DFT results

Compound	Symmetry	Case	Functional	Remark	Result
BaPdSn3	-	(100) thin film, thickness ~10 Å, Pt replacing the outermost Pd atoms	SG4	doubtful	near-Fermi-level density of states (DOS, window half-width ≈ 0.2 eV) 0.468 states/eV per atom
PdSeI2(010) surface	P-1, #2	12.8 Å slab	hybrid DFT (HSE06)	-	computed band gap E_g 0.29 eV
Y2CuGa	Fm-3m, #225	-	SevenNet-0 (machine-learned potential)	without LO-TO splitting	maximum zone-center phonon frequency (no LO-TO splitting) 131 cm^-1
FeCo4Cu3	Pmmm, #47	-	PBEsol+DMFT	-	largest screened d-shell local moment in the paramagnetic phase 2.178 μB; largest instantaneous d-electron local moment 2.546 μB
Mg3YZn3	P63/m	(0001) surface, 9.1 Å film	DFT (LDA)	-	work function φ 3.83 eV
BaAu2Sn(10-10) surface	R-3m, #166	8.2 Å slab	r²SCAN+SOC	-	work function φ 3.36 eV
CuAgZnZrSe4	C2, #5	-	MN15	-	median optical excitation energy 6.611 eV
HfAgGe2	P4/nmm	(100) surface, 5.8 Å film	hybrid DFT (HSE06)	-	near-Fermi-level density of states (DOS, window half-width ≈ 0.2 eV) 0.440 states/eV per atom
Hf2Nb2C3	P-1, #2	neutral Hf self-interstitial (Hf_i), relative to the pure elements, supercell of 35 atoms	DFT (r2SCAN)	-	defect formation energy 6.76 eV
TaNbAgS4	-	neutral Nb vacancy in a sheet, 28-atom cell	HSE12s+SOC	doubtful	work function φ 6.54 eV
Ru4Ni	Immm	(001) surface, 13.1 Å film	vdW-DF-cx	doubtful: it includes the strain energy of another functional's geometry	surface formation energy 3.35 J/m^2
FeSO4	Pnma	neutral O vacancy (1-fold site), 48-atom cell	DFT (r2SCAN)	-	mean radial shift ⟨Δr⟩ of the defect's first neighbours (negative if inward) -0.099 angstrom; maximum atomic displacement in the host lattice 0.226 angstrom
LaNiGe	P4/nmm, #129	neutral vacancy on the Ge sublattice (VGe), calculated in a cell of 24 atoms	DFT-PBEsol	-	near-Fermi-level density of states (DOS, window half-width ≈ 0.4 eV) 0.887 states/eV per atom
θ-tantalum nitride	P-6m2, #187	Al on the Ta site (AlTa), 1 in every 18 substituted	DFT-PBEsol	-	energy of substitution 2.71 eV
In3Ga4AlAs8	Amm2, #38	neutral Al-on-In antisite (AlIn) (site 3 of 3), relative to the pure elements, supercell of 32 atoms	DFT (r2SCAN)	-	defect formation energy -0.39 eV
AgCu2SbTe4	I-42m	Bi substituting for Te, 1 in 20	PET-OMAD-S (machine-learned potential)	-	energy of substitution 0.70 eV
MnAlSi	Pnma, #62	-	DFT (LDA)	-	computed largest E_g near the Fermi energy 0.367 eV; computed energy gap between occupied and unoccupied states 0.367 eV
Ca2Ag(10-10) surface	P-62m, #189	14.1 Å slab	GAM	doubtful: it includes the strain energy of another functional's geometry	surface formation energy 0.65 J/m^2
Fe3Co3Ni2	Fmmm, #69	-	DFT (r2SCAN)	-	total magnetic moment per atom 1.90 μB/atom
Cu2NiO3(100) surface	Pmmn, #59	5.9 Å slab	hybrid DFT (HSE06)	not the ground state; doubtful	CBM depth below vacuum 4.39 eV
TaPt8	I4/mmm	(001) surface, 5.9 Å film	DFT (r2SCAN)	-	computed band gap E_g 0.00 eV
EuCl2	Pnma	neutral Li interstitial, 24-atom cell	DFT-PBEsol	-	maximum atomic displacement in the host lattice 0.640 angstrom
La6SiP2S3	C2/m	neutral S vacancy (site 2 of 2), 36-atom cell	DFT (LDA)	-	near-Fermi-level density of states (DOS, window half-width ≈ 0.4 eV) 0.396 states/eV per atom
IrNi4	I4/m	(110) surface, 11.9 Å film	DFT-PBEsol	-	computed band gap E_g 0.00 eV
RbNa4I5	C2/m, #12	-	DFT (LDA)	-	computed E_g^dir 3.406 eV
MgSc3In2	P-3m1, #164	-	DFT (r2SCAN)	-	near-Fermi-level density of states (DOS, window half-width ≈ 0.4 eV) 0.683 states/eV per atom
Sr3Cu2Zn2Sb4	P-3m1, #164	-	DFT (r2SCAN)	-	cell parameter a 4.518 angstrom; length of lattice vector c 16.55 angstrom
ferroelectric LiNbO3	R3c	Pd substituting for Li, 1 in 14	optB86b-vdW	-	computed energy gap between occupied and unoccupied states 0.000 eV
BaCaZn	-	(100) film, about 14 Å thick (on the ordered crystal's own axes), with Sr for the outermost Ca	DFT-PBEsol	-	near-Fermi-level density of states (DOS, window half-width ≈ 0.2 eV) 1.007 states/eV per atom
V2WMo2	R-3m, #166	-	r²SCAN+rVV10	-	E_form -0.12 eV/atom
Ca5Si2Bi	Fmmm, #69	neutral Ca self-interstitial (Ca_i), relative to the pure elements, supercell of 32 atoms	DFT-PBEsol	-	defect formation energy 2.46 eV
CASN (CaAlSiN3)	P21, #4	neutral He at an interstitial site (He_i), relative to the pure elements, supercell of 36 atoms	DFT (r2SCAN)	doubtful: the cell isn't fully relaxed	defect formation energy 1.57 eV